Calculated properties

1. Mg2In5Bi in Pbam, neutral Mg vacancy, supercell size: 32 atoms: DFT (PBEsol) near-Fermi-level density of states (DOS, window half-width ≈ 0.4 eV) 0.450 states/eV per atom
2. NbW2MoS8 in Imm2, Ga on the W site, 1/4 substitution: r2SCAN+D3(BJ) substitution energy 4.45 eV
3. GaAlP2 in C2/m, (100) surface, 6.4 Å film: DFT-LDA VBM depth below vacuum 5.79 eV
4. Bi2MnNiO6 in P21/c, neutral F interstitial, 40-atom cell: HSE06 hybrid DFT theoretical maximum gap around the Fermi energy 1.379 eV, theoretical E_gap (HOMO-LUMO) 0.461 eV, total spin moment ms of the cell 19 Bohr magnetons, highest spin magnetic moment among all atomic sites 2.839 Bohr magnetons